{"formula": "LiLaSe₂", "sg": "R3̄m", "xc": "r2SCAN+rVV10", "energy offset between the first and second valence bands [eV]": 0.24}